Q: What does DFT-r2SCAN give for vacancy-mediated migration of Mo in cubic Al1 Sc1 (No. 221) (Mo substituting for Sc together with an Sc vacancy as the initial state, whose lowest-energy solute-vacancy complex places Mo on an Al site) (remark: not checked against measurements; the host rearranges differently round the pair and the lone vacancy)?
A: The solute-vacancy binding energy (positive if they attract) is 0.65 eV.

Q: What does optB86b-vdW on r2SCAN geometries give for vacancy-mediated migration of Sn in tetragonal N2 Ta1 Ti1 (No. 141) (atomically ordered alloy, impurity substituting for nitrogen and paired with a vacant nitrogen site) (remark: not checked against measurements)?
A: The solute-vacancy binding energy (positive if they attract) is 0.96 eV.

Task: estimate the PBEsol on r2SCAN geometries result for vacancy-mediated migration of Cd in trigonal Nb2N (niobium subnitride) (No. 162) (on the Nb sublattice, in a pair with one Nb vacancy) (remark: not checked against measurements).
Answer: solute-vacancy binding energy (positive if they attract) 0.36 eV

Task: estimate the RPBE on r2SCAN geometries result for vacancy-mediated migration of Ag in tetragonal N3 Nb4 (No. 139) (on the Nb sublattice, in a pair with one Nb vacancy) (remark: not checked against measurements).
Answer: solute-vacancy binding energy (positive if they attract) 0.40 eV

Q: What does DFT-r2SCAN give for vacancy-mediated migration of Mn in tetragonal Al3 Ru2 (No. 139) (on the Ru sublattice, in a pair with one Ru vacancy) (remark: not checked against measurements)?
A: The solute-vacancy binding energy (positive if they attract) is 0.04 eV.

Q: What does RPBE on r2SCAN geometries give for Cd migration by the vacancy mechanism in ZrC (Fm-3m) (on C's site, paired with a vacancy of C) (remark: not checked against measurements)?
A: The solute-vacancy binding energy (positive if they attract) is 0.13 eV.

Q: What does RPBE on r2SCAN geometries give for vacancy-mediated migration of Mn in tetragonal MoSi2 (moly disilicide) (No. 139) (on the Mo sublattice, in a pair with one Mo vacancy) (remark: not checked against measurements; may not be converged with the cell's size)?
A: The solute-vacancy binding energy (positive if they attract) is 0.12 eV.

Task: estimate the optB86b-vdW on r2SCAN geometries result for vacancy-mediated migration of Pd in cubic AuAl2 (gold dialuminide) (No. 225) (on the Al sublattice, in a pair with one Al vacancy) (remark: not checked against measurements).
Answer: solute-vacancy binding energy (positive if they attract) 0.39 eV

Q: What does optB86b-vdW on r2SCAN geometries give for vacancy-mediated migration of Pt in orthorhombic NiSi (nickel monosilicide) (No. 62) (Pt_Si + V_Si start, lowest-energy pair with Pt on the Ni site, axes b < a < c) (remark: not checked against measurements; may not be converged with the cell's size; the host rearranges differently round the pair and the lone vacancy)?
A: The solute-vacancy binding energy (positive if they attract) is 0.34 eV.

Task: estimate the PBEsol on r2SCAN geometries result for vacancy-mediated migration of Ir in cubic Ni3Si (trinickel silicide) (No. 221) (on the Ni sublattice, in a pair with one Ni vacancy) (remark: not checked against measurements).
Answer: solute-vacancy binding energy (positive if they attract) 0.16 eV

Q: What does PBEsol on r2SCAN geometries give for vacancy-mediated migration of vanadium in hexagonal TaB2 (tantalum diboride) (No. 191) (on the Ta sublattice, in a pair with one Ta vacancy) (remark: not checked against measurements)?
A: The solute-vacancy binding energy (positive if they attract) is -0.03 eV.

Q: What does DFT-r2SCAN give for vacancy-mediated migration of Sc in trigonal Al3 Ni2 (No. 164) (Sc substituting for Ni together with an Ni vacancy as the initial state, whose lowest-energy solute-vacancy complex places Sc on an Al site) (remark: not checked against measurements; may not be converged with the cell's size; the host rearranges differently round the pair and the lone vacancy)?
A: The solute-vacancy binding energy (positive if they attract) is 1.68 eV.

Q: What does DFT-r2SCAN give for vacancy-mediated migration of Zr in cubic RhAl (rhodium aluminide) (No. 221) (on the Al sublattice, in a pair with one Al vacancy) (remark: not checked against measurements)?
A: The solute-vacancy binding energy (positive if they attract) is 0.14 eV.

Q: What does PBEsol on r2SCAN geometries give for vacancy-mediated migration of Cu in cubic NiSi2 (nickel disilicide) (No. 225) (on the Si sublattice, in a pair with one Si vacancy) (remark: not checked against measurements)?
A: The solute-vacancy binding energy (positive if they attract) is -0.24 eV.

Q: What does PBEsol on r2SCAN geometries give for vacancy-mediated migration of Rh in hexagonal NbB2 (niobium diboride) (No. 191) (on the Nb sublattice, in a pair with one Nb vacancy) (remark: not checked against measurements)?
A: The solute-vacancy binding energy (positive if they attract) is -0.03 eV.

Task: estimate the optB86b-vdW on r2SCAN geometries result for vacancy-mediated migration of Ge in hexagonal Ti5Si3 (pentatitanium trisilicide) (No. 193) (Ge substituting for Ti together with an Ti vacancy as the initial state, whose lowest-energy solute-vacancy complex places Ge on an Si site) (remark: not checked against measurements; the host rearranges differently round the pair and the lone vacancy).
Answer: solute-vacancy binding energy (positive if they attract) 0.35 eV

Task: estimate the RPBE on r2SCAN geometries result for Re migration by the vacancy mechanism in MoC (P-6m2) (on Mo's site, paired with a vacancy of Mo) (remark: not checked against measurements; a structure wasn't relaxed in its final electronic state).
Answer: solute-vacancy binding energy (positive if they attract) 0.07 eV

Q: What does DFT-r2SCAN give for vacancy-mediated migration of In in orthorhombic IrSi (iridium monosilicide) (No. 62) (Si-site species + V_Si pair, cell setting with b < a < c) (remark: not checked against measurements)?
A: The solute-vacancy binding energy (positive if they attract) is 0.42 eV.

Q: What does optB86b-vdW on r2SCAN geometries give for vacancy-mediated migration of Re in cubic Al1 Mo3 (No. 223) (on the Mo sublattice, in a pair with one Mo vacancy) (remark: not checked against measurements)?
A: The solute-vacancy binding energy (positive if they attract) is 0.15 eV.

Q: What does optB86b-vdW on r2SCAN geometries give for vacancy-mediated migration of Cr in hexagonal ZrB2 (zirconium boride) (No. 191) (on the Zr sublattice, in a pair with one Zr vacancy) (remark: not checked against measurements; may not be converged with the cell's size)?
A: The solute-vacancy binding energy (positive if they attract) is 0.36 eV.

Task: estimate the PBEsol on r2SCAN geometries result for vacancy-mediated migration of Sn in orthorhombic MoN (molybdenum mononitride) (No. 62) (Mo-site substitution plus Mo vacancy, b < c < a cell convention) (remark: not checked against measurements; the perfect host can distort, which makes this less sure; a structure wasn't relaxed in its final electronic state).
Answer: solute-vacancy binding energy (positive if they attract) 1.05 eV

Task: estimate the optB86b-vdW on r2SCAN geometries result for vacancy-mediated migration of Rh in hexagonal VN (vanadium(III) nitride) (No. 187) (substituting for V, as a complex with a vacant V site) (remark: not checked against measurements).
Answer: solute-vacancy binding energy (positive if they attract) 0.71 eV

Task: estimate the RPBE on r2SCAN geometries result for K migration by the vacancy mechanism in NbAl3 (I4/mmm) (on Al's site, paired with a vacancy of Al) (remark: not checked against measurements).
Answer: solute-vacancy binding energy (positive if they attract) 0.26 eV

Q: What does RPBE on r2SCAN geometries give for vacancy-mediated migration of Re in hexagonal TaN (tantalum(III) nitride) (No. 189) (on the Ta sublattice, in a pair with one Ta vacancy) (remark: not checked against measurements; may not be converged with the cell's size)?
A: The solute-vacancy binding energy (positive if they attract) is 0.66 eV.